crystal; system; functional; remark; result
aqueous reaction with reactants H2O and GeH2F(GeH3) and products GeH4 and GeH2F(OH); undissociated solutes at 1 mol L⁻¹ in pure water, no explicit solvent molecules; LC-ωPBE-D3(BJ)/SMD//B3LYP-D4; checked against only a few measurements; ΔG_rxn at 25 °C -13.4 kJ/mol
Ru/TiC(100) (single adatom, bare surface); -; transition-state theory on rev-vdW-DF2 with r2SCAN+rVV10's prefactor; the same calculation in r2SCAN+rVV10 missed its lab check on barriers; "hopping rate per path in the easiest direction at 25 °C 83000 s⁻¹; hopping rate per path in the easiest direction at 100 °C 3.1e+06 s⁻¹; hopping rate per path in the easiest direction at 250 °C 2e+08 s⁻¹; hopping rate per path in the easiest direction at 400 °C 2e+09 s⁻¹"
a single Ru adatom on θ-TaN(0001), with a full layer of NH in the places of the next N; -; rev-vdW-DF2; an idealized termination; "d_TS(ad–H), shortest, lowest-barrier hop 1.62 angstrom; height h at the TS of the most favorable hop, above the top atom of the clean surface 0.34 angstrom; QTAIM (Bader) charge at the saddle point of the lowest-barrier hop 0.61 e; unsigned Hirshfeld spin moment of the adatom in the transition state for the easiest hop 0.00 μB"
amorphous In-Ga-Zn oxide (In:Ga:Zn = 1:1:2); "Zn atom (bonded to 4 O; 3.69 Å from the defect) at an O vacancy (charge 0; the missing O was bonded to 3 In and 1 Zn; nearest metals In at 1.8 Å, Zn at 1.8 Å, In at 2.2 Å, In at 2.9 Å and Zn at 3.7 Å)"; HSE06 on r2SCAN geometries; "such values missed their lab check; a learned potential made the glass"; C_Q(⁶⁷Zn) -38.3 MHz
HCO(ads) → CH(ads) + O(ads) on Rh(111) at a C precoverage of 4.0 nm⁻²; surface cell area 1.01 nm²; rev-vdW-DF2; "this method missed its lab check on clean surfaces' barriers; the layer rearranges into a higher form than its reference, and a lower one may exist"; "barrier height from the adsorbed reactant to the transition state 1.55 eV; transition-state energy relative to the separately adsorbed products 1.55 eV; change in transition-state energy from the clean surface, with both energies relative to the gas 0.48 eV"
hydroxyl-covered wurtzite-type ZnO(0001) bearing 5.6 bridge-bonded OH groups per square nanometer; "C atom (in C2H5O; bonded to 3 H and C) of reacted EtOH (split into C2H5O (on Zn) and H (on O)), surface coverage 0.92 nm⁻²"; r2SCAN ΔSCF on r2SCAN+rVV10 geometries; "the slab has an unscreened polarization field; the slab's own field lowers the top's lines by roughly 0.2 eV against the substrate's; other products may be lower"; E_B(C 1s) (adsorbate-free surface E_vac = 0, calibrated to one experimental line) 288.25 eV
wurtzite-structure AlN containing 8.33 at.% zinc and 4.17 at.% tantalum relative to total cations; unstressed, one Al42Zn4Ta2N48 SQS, +P to −P along the lowest unconstrained path located, 48 f.u. switched; PBEsol; not checked against measurements; energy barrier for polarization reversal 84.5 meV per formula unit
clean Ru(0001) surface after addition of 4.0 O/nm²; recoil ejection of O from the surface, topmost O, bonded to 3 Ru atoms of the slab, initial velocity along the outward normal, 0.76 nm² supercell, T = 0 K; r2SCAN; this method missed its lab check on differences between elements' cohesive energies; unrelaxed binding energy of O (cost of removal as a neutral atom, all atoms fixed) 6.13 eV